* gaseous CdH2, name: cadmium dihydride: r2SCAN-D4//ωB97X-D3(BJ) (remark: not checked against measurements; the ion is at best metastable) electron affinity (adiabatic) -0.09 eV, vertical electron detachment energy of the anion 0.39 eV